Computed values

When K2Li2ThO4 (C2/m) is calculated with r2SCAN, the mean distance from the K site to its 6 nearest neighbours is 2.843 Å. When K₃Mg₂BiO₆ (potassium magnesium bismuth oxide) (C2/m) is calculated with r2SCAN, the mean distance from the K site to its 6 nearest neighbours is 2.685 Å.